Computed values

chalcopyrite CuInSe2 (I-42d, No. 122) / r²SCAN / bulk modulus K 61 GPa [expt.: bulk modulus 75 GPa]
TiTe3 (P2_1/m, No. 11) / rVV10 / bulk modulus K 36 GPa
YMo2B6 (P6/mmm, No. 191) / MACE-MPA-0 (machine-learned potential) / bulk modulus K 231 GPa
MgY2Cd (P4mm) / PET-OMat-S (machine-learned potential) / bulk modulus K 40 GPa
Zn2Cd2STe3 (C2, No. 5) / Stillinger-Weber (force field) / bulk modulus K 57 GPa
Ba2SiS4 (Ama2) / GGA-PBEsol / bulk modulus K 34 GPa
In2Ga2P3Sb (R3m, No. 160) / GGA-PBEsol / bulk modulus K 65 GPa
Na2LiAu3C6 (R32) / HSE / bulk modulus K 40 GPa
MnCo2AuN (P4/mmm) / GGA-PBEsol / bulk modulus K 214 GPa
Ga6N5As (P31m, No. 157) / GGA-PBEsol / bulk modulus K 155 GPa
GaAl2B2N5 (R3m, No. 160) / GGA-PBEsol / bulk modulus K 236 GPa
TiCoMo (Imma) / GGA-PBEsol / bulk modulus K 212 GPa
SnPtS4 (Imma, No. 74) / PET-OMAD-S (machine-learned potential) / bulk modulus K 42 GPa
AgCu4In (F-43m, No. 216) / SevenNet-0 (machine-learned potential) / bulk modulus K 117 GPa
SrFe2Sb2 (P-3m1) / PET-OMat-S (machine-learned potential) / bulk modulus K 47 GPa
Sn3PbS3Se (Cm, No. 8) / r²SCAN / bulk modulus K 34 GPa
Ca2Zn4B4ON (Cmmm) / PET-OMat-S (machine-learned potential) / bulk modulus K 110 GPa
WPt2Ni (I-4m2, No. 119) / PET-OMat-S (machine-learned potential) / bulk modulus K 260 GPa
H2GaBr5 (P1, No. 1) / rVV10 / bulk modulus K 9 GPa
Cs2Ga2As2O (C2/m, No. 12) / SevenNet-l3i5 (machine-learned potential) / bulk modulus K 19 GPa
CdSb2 (I4_122, No. 98) / r²SCAN / bulk modulus K 34 GPa
Ru2Pt3 (R-3m) / PET-OMat-S (machine-learned potential) / bulk modulus K 255 GPa
AuF (I4_1/amd, No. 141) / GGA-PBEsol / bulk modulus K 26 GPa
Hf2WRu (P4/mmm, No. 123) / SevenNet-l3i5 (machine-learned potential) / bulk modulus K 168 GPa